Computed values

Q: What does HSE06 at r²SCAN's lattice give for a substitutional Al impurity at the Hf site complexed with H in an interstitial position (Al_Hf–Hᵢ) in ferroelectric orthorhombic HfO₂ (charge -2, C1 symmetry, local vibrational mode: the 2nd highest of 3)?
A: The harmonic frequency calculated in the 96-atom host supercell with one k-point is 1221 cm⁻¹.

Task: estimate the PBEsol at r²SCAN's lattice result for a substitutional Al impurity at the Ga site complexed with H in an interstitial position (Al_Ga–Hᵢ) in beta-Ga₂O₃ [C2/m] (charge +1, at a 6-fold site of Ga, Cs symmetry, local vibrational mode: the 2nd highest of 2, a bend or wag of H across its bond to O).
Answer: harmonic frequency ω 1004 cm⁻¹

Task: estimate the r²SCAN+rVV10 result for the band of the bend of OH bonded to Si (the lower in wavenumber of 2 such; 2 modes per cell) at the reacting site after the step O-HfCl3* + N2H4 → O-HfCl2(NHNH2)* + HCl (earlier: HfCl4 binds at O-H and loses Cl as HCl) on α-cristobalite SiO₂(101) surface with 4.9 single silanol groups per nm² (1.6 nm² supercell) (remark: such values missed their lab check in r2SCAN+rVV10; the product may have lower forms; less sure, as it couples to atoms that were held).
Answer: ω_harm (intensity-weighted mean) 833 cm⁻¹ and vibrational wavenumber in the harmonic approximation with hydrogen exchanged for deuterium 615 cm⁻¹

Task: estimate the B3LYP-D4/C-PCM with no outer waters result for HF dissolved in water (singlet).
Answer: harmonic wavenumber 3913 cm-1

Task: estimate the r²SCAN+rVV10 result for the band of the Hf-Cl stretch of Cl bonded to Hf (one mode per cell) at the reacting site after the step HfCl4 → HfCl3* + Cl* on adsorbate-free Ru(0001) (1.0 nm² supercell) (remark: such values missed their lab check in r2SCAN+rVV10; the product may have lower forms).
Answer: harmonic frequency ω 372 cm⁻¹

Task: estimate the PBEsol at r²SCAN's lattice result for a substitutional C impurity at the Si site complexed with a substitutional C impurity at the Si site (C_Si–C_Si) in β-Si₃N₄ (charge +1, Cs symmetry, local vibrational mode: the 2nd highest of 5).
Answer: harmonic frequency ω 1212 cm⁻¹

Task: estimate the r2SCAN result for a substitutional N impurity at the O site complexed with H in an interstitial position (N_O–Hᵢ) in m-ZrO₂ (charge 0, at a 3-fold site of O, C1 symmetry, local vibrational mode: the 2nd highest of 2, a bend or wag of H across its bond to N).
Answer: harmonic frequency ω 876 cm⁻¹ and ν̃_harm (¹⁴N → ¹⁵N at the defect's N) 872 cm⁻¹

Task: estimate the ωB97X-D3(BJ) result for gaseous POF (name: fluorooxophosphorus).
Answer: vibrational wavenumber in the harmonic approximation (mode 1 out of 3, lowest first) 419 cm⁻¹, vibrational wavenumber in the harmonic approximation (mode 2 out of 3, lowest first) 839 cm⁻¹ and vibrational wavenumber in the harmonic approximation (mode 3 out of 3, lowest first) 1358 cm⁻¹